DFT results

We ran r2SCAN on Al at the Σ11 (113)[1-10] symmetric tilt grain boundary in fcc Ir (one solute atom per 0.86 nm²) (remark: not checked against measurements) and found that its free-surface segregation energy, ΔE_seg^FS, relative to substitutional solute in bulk Ir, with the solute where cleavage leaves it (negative = segregation favored) is -0.47 eV.
We ran r2SCAN+rVV10 on an M-phase (P21/c) ZrO2 (110) film with 8 layers of metal ions and vacuum on both sides (H2O uptake: 2 per 39 Å² per face) (remark: not checked against measurements; sensitive to the arrangement of H; the k-mesh can miss a band edge) and found that its E_vac − E_VBM averaged over both surfaces is 5.88 eV, its electron affinity referenced to the mean vacuum level of the two surfaces is 1.61 eV and its theoretical band-gap energy (counting any surface states) is 4.3 eV.
We ran r2SCAN+rVV10 on a cluster of 3 Mo atoms on the clean β-Si3N4(0001) surface (no chemical reaction with the support) (remark: this method missed its lab check; the surface is metastable, as it has a lower form) and found that its energy of the heaped or upright form less the flat-lying form is 0.69 eV.
When the Zn interstitial (Zn_{i}) in ScAl7N8 (space group Cm) (atomically ordered alloy) is calculated with r2SCAN with HSE06 band edges (remark: a charge may not be stable; a lower state may be missing; not converged with the cell's size; the host's gap may be too narrow), the ε(-1/-2) − E_v is 5.26 eV and the E_c − ε(-1/-2) is 0.09 eV.
We ran rev-vdW-DF2 on loss of one I atom from adsorbed CH3I to the surface, forming CH3* and I*, on Al-terminated Al3Ta(110) (remark: not checked against measurements) and found that its ΔE_r (each adsorbed species calculated separately) is -1.62 eV.
When the gas-phase reaction Al(CH3CH(CH3)O)(C2H5)2 → AlH(CH3CH(CH3)O)(C2H5) + C2H4 is calculated with CCSD(T)//PBE0-D3(BJ) (remark: the same calculation in ωB97M-V missed its lab check), the 298 K enthalpy of reaction is 115.2 kJ/mol.
We ran optB88-vdW//r2SCAN+rVV10 on the reaction [CH3S]* + Mo(CO)6 → [CH3S]Mo(CO)5* + CO at a full inhibitor layer of methanethiol (bound by MeSH + OH* → CH3S* + H2O; 4.5 per nm²), less one molecule per cell, on OH-terminated amorphous Al2O3 (7.2 OH nm⁻²) (1.11 nm² supercell) (remark: not checked against measurements; one patch of a glass that a learned potential made; the slab has a lower form) and found that its reaction energy from the separated reactants to the adsorbed products is -0.37 eV and its net reaction energy with reactants and products at infinite separation is -0.16 eV.
When wurtzite GaN with Mg on 4.17% of the cation sites and Ti on 4.17% of the cation sites (stress-free, one quasi-random Ga44Mg2Ti2N48 cell) is calculated with PBEsol (remark: not checked against measurements), the unit-cell parameter a is 3.194 angstrom and the lattice parameter c is 5.187 angstrom.